Calculated properties

[r2SCAN meta-GGA] cuprite Cu2O, Ca hopping between interstitial positions, path: the lowest for long-range travel, charge +2 (remark: a rival form or path lies close; not checked against measurements): Em(ΔV/V0 = -1.5%, hydrostatic strain) = 0.126 eV, activation energy for migration in the most favorable orientation, (001) biaxial strain of -2% = 0.087 eV, Em under [110] uniaxial stress at -1% strain (most favourable orientation) = 0.237 eV
[r2SCAN meta-GGA] zinc-blende BN, Ag hopping between interstitial positions, path: the lowest for long-range travel, charge +1 (remark: a rival form or path lies close; not checked against measurements): Em(ΔV/V0 = -1.5%, hydrostatic strain) = 1.818 eV, Em(ΔV/V0 = +1.5%, hydrostatic strain) = 1.645 eV, activation energy for migration in the most favorable orientation, (001) biaxial strain of -2% = 1.909 eV, activation energy for migration in the most favorable orientation, (001) biaxial strain of +2% = 1.558 eV, Em under [110] uniaxial stress at -1% strain (most favourable orientation) = 1.508 eV, Em under [110] uniaxial stress at +1% strain (most favourable orientation) = 1.463 eV
[r2SCAN meta-GGA] zinc-blende AsGa, Ni hopping between interstitial positions, path: the lowest for long-range travel, charge 0 (remark: this method missed its lab check): Em(ΔV/V0 = -1.5%, hydrostatic strain) = 0.451 eV, Em(ΔV/V0 = +1.5%, hydrostatic strain) = 0.478 eV, activation energy for migration in the most favorable orientation, (001) biaxial strain of -2% = 0.409 eV, activation energy for migration in the most favorable orientation, (001) biaxial strain of +2% = 0.443 eV, Em under [110] uniaxial stress at -1% strain (most favourable orientation) = 0.454 eV, Em under [110] uniaxial stress at +1% strain (most favourable orientation) = 0.468 eV